Calculated properties

| compound | symmetry | case | theory | result |
|---|---|---|---|---|
| AlN | - | C incorporated on the Al sublattice (C_Al), charge +2, spin 1/2, about Cs symmetry, nucleus: Al with 4 N at 1.86 to 1.88 Å, 1.88 Å from the atom with the most spin, mean of 2 alike | HSE06 | ²⁷Al nuclear quadrupole coupling constant (NQCC) -3.68 MHz; η_EFG 0.65; N↑ − N↓ in the atom's Voronoi cell 0.001 electrons; PAW-sphere s spin population of the atom -0.003 electrons; PAW-sphere p spin population of the atom -0.005 electrons; integrated d spin density inside the atomic PAW sphere 0.005 electrons |
| theta-Al2O3 | C2/m | vacancy of Al next to a vacancy of O, charge 0, spin 1/2, on the Al site with 4 O at a mean 1.77 Å and the O site with 3 Al at a mean 1.83 Å, about Cs symmetry, nucleus: Al with 6 O at 1.88 to 1.96 Å, part of the defect, 3.6 Å from the atom with the most spin | DD-PBE0 on HSE06 geometries | ²⁷Al nuclear quadrupole coupling constant (NQCC) 6.49 MHz; N↑ − N↓ in the atom's Voronoi cell 0.000 electrons |